compound	symmetry	system	functional	remark	highest zone-center phonon frequency [cm-1]
rhombohedral Cu2Pt3	R-3m	at 8 GPa	MEAM (force field)	without LO-TO splitting	195
rhombohedral PbTlTeCl	R3m	-	PBEsol	without LO-TO splitting	128